Computed values

Calculations on one impact of a neutral 50 eV Ar atom on Cl-terminated Si(100)-(2×1) (one Cl per dimer atom) (incident along the normal, on a line that passes 1.91 Å from Si 1.2 Å below the top and 0.14 Å from Si 2.5 Å below the top, slab at 0 K, at the moment of the greatest force on the projectile) with PBEsol on r²SCAN geometries (remark: not checked against measurements; one trajectory, not a mean) yield a relative potential energy (reference: substrate at rest, projectile far from the surface) of 23.48 eV.

Calculations on one impact of a neutral 25 eV He atom on bare W(100) (incident along the normal, on a line that passes 1.46 Å from W at the top and 1.59 Å from W at the top, slab at 0 K, at the moment of the greatest force on the projectile) with PBEsol on r²SCAN geometries (remark: not checked against measurements; one trajectory, not a mean) yield a relative potential energy (reference: substrate at rest, projectile far from the surface) of 20.49 eV.

With DFT (r2SCAN), we obtain for one impact of a neutral 6.8 eV Xe atom on bare (111) face of Pt (incident at 30° from the normal, on a line that passes 1.38 Å from Pt at the top and 1.86 Å from Pt at the top, slab at 0 K, at the moment of the greatest force on the projectile) (remark: not checked against measurements; one trajectory, not a mean) a relative potential energy (reference: substrate at rest, projectile far from the surface) of 3.15 eV.

Calculations on one impact of a neutral 14 eV Ar atom on graphite (0001) substrate (incident at 45° from the normal, on a line that passes 1.26 Å from C at the top and 0.43 Å from C at the top, slab at 0 K, at the moment of the greatest force on the projectile) with RPBE on r²SCAN geometries (remark: not checked against measurements; one trajectory, not a mean) yield a relative potential energy (reference: substrate at rest, projectile far from the surface) of 4.76 eV.

With PBEsol on r²SCAN geometries, we obtain for one impact of a neutral 35 eV Ar atom on HfO2(-111) (monoclinic, fluorinated, 18.3 F/nm²) (incident along the normal, aimed at a point 0.1 Å from the middle of the widest gap between the top atoms, on a line that passes 1.73 Å from F 1.0 Å above the top and 1.85 Å from F 0.3 Å above the top, slab at 0 K, at the moment of the greatest force on the projectile) (remark: not checked against measurements; one trajectory, not a mean) a relative potential energy (reference: substrate at rest, projectile far from the surface) of 24.37 eV.

With r²SCAN+rVV10 on r²SCAN geometries, we obtain for one impact of a neutral 5 eV H atom on 1L-MoS2 (incident along the normal, on a line that passes 1.44 Å from S at the top and 1.89 Å from S at the top, slab at 0 K, at the moment of the greatest force on the projectile) (remark: not checked against measurements; one trajectory, not a mean) a relative potential energy (reference: substrate at rest, projectile far from the surface) of 0.39 eV.

With PBEsol on r²SCAN geometries, we obtain for one impact of a neutral 25 eV Ar atom on bare (111) face of Cu (incident along the normal, aimed at a point 0.1 Å from the middle of the widest gap between the top atoms, on a line that passes 1.36 Å from Cu at the top and 1.47 Å from Cu at the top, slab at 0 K, at the moment of the greatest force on the projectile) (remark: not checked against measurements; one trajectory, not a mean) a relative potential energy (reference: substrate at rest, projectile far from the surface) of 12.36 eV.

With DFT (r2SCAN), we obtain for one impact of a neutral 15 eV Ar atom on rearranged form of amorphous SiO2 with F (incident along the normal, aimed at a point 0.1 Å from the middle of the widest gap between the top atoms, on a line that passes 1.84 Å from F 0.5 Å below the top and 1.56 Å from O 1.2 Å below the top, slab at 0 K, at the moment of the greatest force on the projectile) (remark: not checked against measurements; one trajectory, not a mean; a learned potential made the glass) a relative potential energy (reference: substrate at rest, projectile far from the surface) of 7.77 eV.